{"compound": "gaseous Pt(CO)3(SMe2)", "system": "name: tricarbonyl(dimethyl sulfide)platinum", "method": "ωB97X-D3(BJ)", "largest C–Pt–S bond angle [°]": 104}